At the r2SCAN+rVV10 level, Ni₂In₃(0001) on trigonal Si₃N₄(101̄0) shows a smallest cross-interface atomic separation of 2.11 Å and a dipole-induced potential shift at the interface of -0.10 eV.
At the r2SCAN+rVV10 level, NiAs(101̄0) on RuGa₂(111) shows a smallest cross-interface atomic separation of 2.37 Å and a dipole-induced potential shift at the interface of 0.41 eV.
At the r2SCAN+rVV10 level, FeAl₃Si₂(100) on TiS₂(0001) shows a smallest cross-interface atomic separation of 2.27 Å and a dipole-induced potential shift at the interface of -1.22 eV.
At the r2SCAN+rVV10 level, CrSi₂(101̄0) on LuNiSb(110) shows a smallest cross-interface atomic separation of 2.28 Å.